Computed values

| Crystal | Symmetry | Case | Theory | Remark | Result |
|---|---|---|---|---|---|
| Rb2PdP2 (rubidium palladium phosphide) | No. 63 | neutral P_Pd center, 30 atoms per supercell | LDA | doubtful: the moment doesn't fit the electron count, so bands are partly filled on this k-mesh | net μ_spin per cell 0.754 μB; highest spin moment of any atom 0.223 μB |
| CdIn2SnO6 (cadmium indium tin oxide) | No. 146 | neutral Cd_In center (site 2 of 2), 30 atoms per supercell | r2SCAN | - | net μ_spin per cell 1 μB; highest spin moment of any atom 0.149 μB |
| RbCrC2O6 | No. 148 | Ge_C center, 1 of 8 replaced | PBEsol | - | net μ_spin per cell 12 μB; highest spin moment of any atom 2.567 μB |
| SrHOI | No. 186 | neutral v_H center, 32 atoms per supercell | r2SCAN+rVV10 | - | net μ_spin per cell 1 μB; highest spin moment of any atom 0.870 μB |
| BaCaMnTe3 (barium calcium manganese telluride) | No. 63 | Bi_Te center (6-fold site), 1 of 18 replaced | PBEsol | not the ground state | net μ_spin per cell 29 μB; highest spin moment of any atom 4.186 μB |
| K3Ni2F7 | I4/mmm | Ba substituting for K (9-fold site), 1 in 6 | MVS | not the ground state | net μ_spin per cell 7 μB; highest spin moment of any atom 1.664 μB |
| SrBiFeTiO6 | R3 | N substituting for O (next to 1 Fe and 1 Ti), 1 in 24 | r2SCAN+rVV10 | not the ground state | net μ_spin per cell 19 μB; highest spin moment of any atom 4.003 μB |
| ordered Mg0.75Hg0.25S | No. 31 | Bi_Mg center (site 2 of 2), 1 of 12 replaced | r2SCAN | - | net μ_spin per cell 1 μB; highest spin moment of any atom 0.321 μB |
| HgZn2S2Se | No. 160 | As_S center (next to 4 Zn), 1 of 8 replaced | r2SCAN | doubtful: the moment doesn't fit the electron count, so bands are partly filled on this k-mesh | net μ_spin per cell 0.553 μB; highest spin moment of any atom 0.072 μB |
| wurtzite-derived Mg2PN3 | - | Se_P center, 1 of 6 replaced | LDA | - | net μ_spin per cell 1 μB; highest spin moment of any atom 0.359 μB |
| LaScFe2O6 (lanthanum scandium iron oxide) | No. 146 | neutral v_La center, 40 atoms per supercell | AM05 | doubtful: the moment doesn't fit the electron count, so bands are partly filled on this k-mesh | net μ_spin per cell 31.43 μB; highest spin moment of any atom 3.649 μB |
| Ba3UAgS6 (barium uranium silver sulfide) | No. 167 | Ta_U center, 1 of 4 replaced | DSH | - | net μ_spin per cell 3 μB; highest spin moment of any atom 1.285 μB |
| B4N3P | No. 38 | neutral v_B center (next to 2 N), 64 atoms per supercell | PBEsol | doubtful | net μ_spin per cell 0.131 μB; highest spin moment of any atom 0.007 μB |
| ZnN2H4Te | P21 | neutral H vacancy (site 3 of 4), 32-atom cell | r2SCAN+rVV10 | - | net μ_spin per cell 1 μB |
| Sn2Ge3SiN8 | No. 160 | neutral v_Ge center, 28 atoms per supercell | r2SCAN+D3(BJ) | - | net μ_spin per cell 4 μB; highest spin moment of any atom 0.556 μB |
| monoclinic InTaO4 | - | Pt_Ta center, 25% Pt-doped | TASK | - | net μ_spin per cell 1 μB; highest spin moment of any atom 0.377 μB |